Simulation summary

Calculations on intermetallic Ru₄Ni₃ (#12) with DFT (LDA) (remark: doubtful: it includes the strain energy of another functional's geometry) yield an E_f of 0.10 eV per atom.

Calculations on TaSn₃Te₄S₂Se₂ (#6) with DFT-r2SCAN (remark: doubtful: it includes the strain energy of another functional's geometry) yield an E_f of -0.38 eV per atom.

With DFT-r2SCAN, we obtain for Heusler MnRu2Ga (Fm-3m) (remark: not the ground state) an E_f of -0.34 eV per atom.

Calculations on intermetallic Co₃Ni (#59) with DFT-HSE06 (remark: doubtful: it includes the strain energy of another functional's geometry) yield an E_f of -0.02 eV per atom.

Calculations on LaPt₂Ge (lanthanum platinum germanide) (#63) with r2SCAN+rVV10 (remark: doubtful: it includes the strain energy of another functional's geometry) yield an E_f of -1.07 eV per atom.

Calculations on strontium metaniobate (#12) with DFT-r2SCAN yield an E_f of -3.16 eV per atom.

Calculations on intermetallic Ag₈InGa₂ (#8) with optB88-vdW (remark: doubtful: it includes the strain energy of another functional's geometry) yield an E_f of 0.01 eV per atom.

Calculations on Zn3STe2 (Imm2) with DFT-HSE06 yield an E_f of -0.70 eV per atom.

With PET-OMat-S (machine-learned potential), we obtain for intermetallic Ba₃Sr₃Ca (#176) an E_f of 0.02 eV per atom.

With r2SCAN+rVV10, we obtain for Ti2NiPtAl10 (I4/mmm) an E_f of -0.51 eV per atom.

With DFT-r2SCAN, we obtain for YLu3Cu4C4 (I-42m) an E_f of -0.32 eV per atom.

With DFT (LDA), we obtain for ZrHf₂Se (zirconium hafnium selenide) (#63) (remark: doubtful: it includes the strain energy of another functional's geometry) an E_f of -0.70 eV per atom.

Calculations on Y₃Ga₂SnGe (yttrium gallium tin germanide) (#8) with AM05 (remark: doubtful: it includes the strain energy of another functional's geometry) yield an E_f of -0.76 eV per atom.

With DFT-r2SCAN, we obtain for Hf2TiSi2 (P4/mbm) an E_f of -0.84 eV per atom.

With DFT-HSE06, we obtain for intermetallic Ti₄IrAu (#123) (remark: doubtful: it includes the strain energy of another functional's geometry) an E_f of -0.61 eV per atom.

Calculations on intermetallic MoRh₂Cu (#139) with MACE-MPA-0 (machine-learned potential) yield an E_f of -0.14 eV per atom.

Calculations on intermetallic HfPtNiZn (#119) with PET-OMat-S (machine-learned potential) yield an E_f of -0.68 eV per atom.

With r2SCAN+D3(BJ)-ATM, we obtain for double perovskite Ba₂CdTeO₆ an E_f of -2.22 eV per atom.

With DFT-r2SCAN, we obtain for Sr2LaLuF10 (C2) an E_f of -4.36 eV per atom.

Calculations on intermetallic SrLaIr₂Ga₂ (#164) with DFT-PBEsol yield an E_f of -0.58 eV per atom.

Calculations on Mg3La3PdIn2 (P-62m) with DFT-PBEsol yield an E_f of -0.48 eV per atom.

With MACE-MPA-0 (machine-learned potential), we obtain for NaLi₃Ti₄Ir₄Sn₄ (#215) an E_f of -0.55 eV per atom.

Calculations on LaAuZn₂Si (lanthanum gold zinc silicide) (#44) with DFT-HSE06 (remark: doubtful: it includes the strain energy of another functional's geometry) yield an E_f of -0.59 eV per atom.

With r2SCAN+SOC, we obtain for HfNbTaTiC₄ (#2) (remark: doubtful: it includes the strain energy of another functional's geometry) an E_f of -0.93 eV per atom.

Calculations on Ca₂Ru₄B₂SnSi₃ (#107) with DFT (LDA) yield an E_f of -0.52 eV per atom.

With MACE-MPA-0 (machine-learned potential), we obtain for SrS₆ (strontium sulfide) (#15) an E_f of -0.48 eV per atom.

With rVV10, we obtain for AgCrO₃F (#12) an E_f of -1.61 eV per atom.

With GAM, we obtain for intermetallic WPt₁₂ (#204) (remark: doubtful: it includes the strain energy of another functional's geometry) an E_f of 0.05 eV per atom.

With DFT-PBEsol, we obtain for Cs₃KNa₂P₃H₃ (#146) an E_f of -0.33 eV per atom.

Calculations on intermetallic SrY₂Ni₄Ga₂ (#12) with DFT (LDA) (remark: doubtful: it includes the strain energy of another functional's geometry) yield an E_f of -0.50 eV per atom.

Calculations on LaYSeS (#160) with DFT-HSE06 (remark: doubtful: it includes the strain energy of another functional's geometry) yield an E_f of -2.20 eV per atom.

Calculations on intermetallic W₅Ir₄Ni (#123) with r2SCAN+rVV10 yield an E_f of -0.20 eV per atom.